First-principles data

[DFT-PBEsol] trigonal TaMoN2 (P-3m1, No. 164): density of states N(E) averaged over approximately EF ± 0.2 eV = 0.383 states/eV per atom, Fermi velocity averaged over the Fermi surface = 6.307 10⁵ m/s
[DFT-PBE] orthorhombic Ag3Sb (100) surface (Pmmn, No. 59), film thickness 7.2 Å: density of states N(E) averaged over approximately EF ± 0.2 eV = 0.351 states/eV per atom
[DFT (LDA)] Fe3Co (Cmmm), (010) surface, 4.0 Å film: density of states N(E) averaged over approximately EF ± 0.2 eV = 1.034 states/eV per atom, degree of spin polarisation around EF = -45.27 %, largest atomic spin magnetic moment = 2.590 Bohr magnetons
[DFT-r2SCAN] monoclinic PtNiGeSi (010) surface (P2_1/m, No. 11), film thickness 7.1 Å: density of states N(E) averaged over approximately EF ± 0.2 eV = 0.510 states/eV per atom
[DFT-PBE] hcp Ni (0001) surface, film thickness 16.3 Å: density of states N(E) averaged over approximately EF ± 0.2 eV = 2.086 states/eV per atom, degree of spin polarisation around EF = -83.57 %, largest atomic spin magnetic moment = 0.669 Bohr magnetons
[DFT-PBEsol] hexagonal CaIn2 (11-20) surface (P6_3/mmc, No. 194), film thickness 4.9 Å (remark: doubtful): density of states N(E) averaged over approximately EF ± 0.2 eV = 0.789 states/eV per atom
[DFT-PBE] tetragonal WGe2 (110) surface (I4/mmm, No. 139), film thickness 11.7 Å: density of states N(E) averaged over approximately EF ± 0.2 eV = 0.610 states/eV per atom
[DFT-PBE] MnP-type IrSi (Pnma, No. 62): density of states N(E) averaged over approximately EF ± 0.2 eV = 0.367 states/eV per atom
[DFT-r2SCAN] monoclinic Mn2AlSb (P2_1, No. 4): density of states N(E) averaged over approximately EF ± 0.2 eV = 0.570 states/eV per atom, degree of spin polarisation around EF = -23.99 %, largest atomic spin magnetic moment = 2.964 Bohr magnetons
[vdW-DF-C09] HfSeTe (P3m1), sheet, 4 layers: density of states N(E) averaged over approximately EF ± 0.2 eV = 0.201 states/eV per atom
[DFT-PBE] HfIr3, slab cut parallel to the (111) plane, thickness ≈ 9 Å, V substituted for the outermost Hf: density of states N(E) averaged over approximately EF ± 0.2 eV = 1.135 states/eV per atom
[DFT-r2SCAN] orthorhombic Mg2Hg (100) surface (Pnma, No. 62), film thickness 6.1 Å: density of states N(E) averaged over approximately EF ± 0.2 eV = 0.367 states/eV per atom
[DFT-PBEsol] orthorhombic TiNbO4 (100) surface (Cmmm, No. 65), film thickness 6.6 Å: density of states N(E) averaged over approximately EF ± 0.2 eV = 0.461 states/eV per atom
[DFT (LDA)] alpha-TiCl3 (R-3, No. 148): density of states N(E) averaged over approximately EF ± 0.2 eV = 0.682 states/eV per atom, degree of spin polarisation around EF = 95.72 %, largest atomic spin magnetic moment = 0.840 Bohr magnetons
[AM05] trigonal NiZnInBi (11-20) surface (P3m1, No. 156), film thickness 4.3 Å (remark: doubtful): density of states N(E) averaged over approximately EF ± 0.2 eV = 0.837 states/eV per atom
[DFT-PBEsol] ω-Zr: density of states N(E) averaged over approximately EF ± 0.2 eV = 0.966 states/eV per atom
[DFT (LDA)] orthorhombic NiB (001) surface (Cmcm, No. 63), film thickness 8.9 Å: density of states N(E) averaged over approximately EF ± 0.2 eV = 0.281 states/eV per atom
[DFT-PBE] hexagonal NiAg (11-20) surface (P-6m2, No. 187), film thickness 9.6 Å: density of states N(E) averaged over approximately EF ± 0.2 eV = 1.122 states/eV per atom, largest atomic spin magnetic moment = 0.463 Bohr magnetons
[DFT (LDA)] monoclinic TiNbCu2 (100) surface (P2/m, No. 10), film thickness 14.4 Å: density of states N(E) averaged over approximately EF ± 0.2 eV = 0.970 states/eV per atom
[DFT-PBEsol] epsilon-Au3In (100) surface, film thickness 7.0 Å: density of states N(E) averaged over approximately EF ± 0.2 eV = 0.426 states/eV per atom
[DFT-PBEsol] Fe3PtPd2 (P4/mmm), (110) surface, 3.8 Å film: density of states N(E) averaged over approximately EF ± 0.2 eV = 1.046 states/eV per atom, degree of spin polarisation around EF = -72.43 %, largest atomic spin magnetic moment = 3.240 Bohr magnetons
[DFT-PBEsol] NbWO4 (Cmmm), (100) surface, 7.0 Å film: density of states N(E) averaged over approximately EF ± 0.2 eV = 0.751 states/eV per atom
[DFT-PBE] Pd3B (Pnma), (001) surface, 4.8 Å film: density of states N(E) averaged over approximately EF ± 0.2 eV = 0.354 states/eV per atom
[DFT-PBEsol] orthorhombic PtSi (001) surface (Pnma, No. 62), film thickness 11.9 Å: density of states N(E) averaged over approximately EF ± 0.2 eV = 0.312 states/eV per atom